At the GAM level, orthorhombic NiPdPtFe5 (Immm) shows a DOS near EF (about ±0.4 eV) of 0.868 states/eV per atom, a spin polarisation in the vicinity of the Fermi level of -68.61 % and a max. atomic spin moment ms of 2.931 μ_B. According to PBEsol, triclinic AlPTe2Se2 (P1) (remark: without LO-TO splitting) has an ω_max(Γ) of 388 cm^-1. According to r²SCAN, rhombohedral AlCu2Sr2 (R-3m) (under biaxial strain of +2.4% in the (0001) plane) has an average volume per atom of 30.7 Å3/atom. At the PBEsol level, rhombohedral InTlB2O6 (R-3) (under biaxial strain of -1% in the (11-20) plane) shows an average volume per atom of 10.8 Å3/atom.